Crystal; Space group; Functional; Remark; Excess enthalpy over a mechanical mixture of Pmm2 FeCo₁₀Ni and Pmm2 MnCo₁₀Ni [meV/atom]
Mn-Fe-Co-Ni compound MnFeCo₂₀Ni₂; #38; r2SCAN; doubtful: it includes the strain energy of another functional's geometry; -2.316